Simulation summary

We ran r2SCAN+rVV10 on a sheet of CdI2-type GeI2 (space group P-3m1) (1 layer) and found that its IP is 6.03 eV. When a two-dimensional (2D) nanosheet of ordered Sb2Se1.5Te1.5 (space group No. 8) (3 monolayers) is calculated with PBE+D3(BJ) (remark: doubtful), the IP is 4.48 eV. We ran r2SCAN on a neutral Cl vacancy (V_Cl) in a sheet of AlCl3 (supercell size: 32 atoms) and found that its IP is 5.21 eV. When the (11-20) surface plane of BeZnS2 (space group No. 160) (9.0 Å slab) is calculated with HSE06, the IP is 6.87 eV. We ran LDA on the (010) surface plane of GeSiN2O (space group No. 9) (8.4 Å slab) and found that its IP is 6.83 eV. We ran PBE on the (001) surface plane of ordered Zr0.5Ti0.5O2 (space group No. 88) (7.8 Å slab) and found that its IP is 7.42 eV. We ran r2SCAN on a two-dimensional (2D) nanosheet of Sn3SSe5 (remark: doubtful) and found that its IP is 6.33 eV. We ran RPBE+D3 on the (10-10) surface of 4H-SiC (space group P63mc) (8.0 Å film, hydrogen-capped) and found that its IP is 4.98 eV.